Simulation summary

Ge3Si6C (space group Imm2), neutral Si-on-Ge antisite (site 1 of 3), 50-atom cell, from the pure elements by GGA-PBEsol -> formation energy -0.1 eV
La6IrTe2 (space group P31m), neutral Te vacancy, 27-atom cell, from the pure elements by PET-OMat-S (machine-learned potential) -> formation energy 3.9 eV
Sn7SiGe8 (space group P1), neutral Ge vacancy (site 2 of 8), 32-atom cell, from the pure elements by HSE (remark: doubtful: it includes the strain energy of another functional's geometry) -> formation energy 1.3 eV
NbMoS₂Se₂ (space group #2), neutral antisite Se on the S sublattice (next to 2 Mo and 1 Nb), 24-atom supercell, referenced to the pure elements by optB88-vdW (remark: doubtful: it includes the strain energy of another functional's geometry) -> formation energy 0.7 eV
Mg6SiO8 (space group Fm-3m), neutral Si-on-Mg antisite, 60-atom cell, from the pure elements by r²SCAN (remark: doubtful) -> formation energy 6.5 eV
In5Ga2Te5Se2 (space group P1), neutral Se vacancy (next to 6 In), 42-atom cell, from the pure elements by HSE (remark: doubtful: it includes the strain energy of another functional's geometry) -> formation energy 1.3 eV
Mg₈ScPt₆ (space group #148), neutral Pt monovacancy, 30-atom supercell, referenced to the pure elements by HSE (remark: doubtful: it includes the strain energy of another functional's geometry) -> formation energy 2.1 eV
Ag2Cu7 (space group C2/m), neutral Cu vacancy (next to 3 Ag and 9 Cu), 27-atom cell, Ag-rich by r²SCAN -> formation energy 1.1 eV
TiFe2Co5 (space group I4/mmm), neutral Co-on-Fe antisite, 32-atom cell, from the pure elements by MACE-MPA-0 (machine-learned potential) (remark: doubtful) -> formation energy 0.4 eV
Ca₂AuGa (space group #225), neutral interstitial He atom, 32-atom supercell, referenced to the pure elements by N12 (remark: doubtful: it includes the strain energy of another functional's geometry) -> formation energy 1.7 eV
TiRu2Al (space group P4/mmm), neutral Ru vacancy, 32-atom cell, from the pure elements by r²SCAN -> formation energy 2.5 eV
Mo₂RuTe₄ (space group #1), neutral Te monovacancy (site 3 of 8), 28-atom supercell, referenced to the pure elements by HSE (remark: doubtful: it includes the strain energy of another functional's geometry) -> formation energy 2.4 eV
Ga₃AlSe₄ (space group #186), neutral Al monovacancy, 48-atom supercell, referenced to the pure elements by rVV10 -> formation energy 2.8 eV
SrMg9Pd3 (space group P-1), neutral Pd vacancy (next to 8 Mg and 2 Pd), 26-atom cell, from the pure elements by HSE (remark: doubtful: it includes the strain energy of another functional's geometry) -> formation energy 2.7 eV
Bi4As3 (space group R-3m), neutral C interstitial, 28-atom cell, Bi-rich by GAM (remark: doubtful: it includes the strain energy of another functional's geometry) -> formation energy 2.9 eV
MnPbTeO6 (space group P312), neutral F interstitial, 27-atom cell, from the pure elements by GGA-PBEsol (remark: not the ground state) -> formation energy 0.0 eV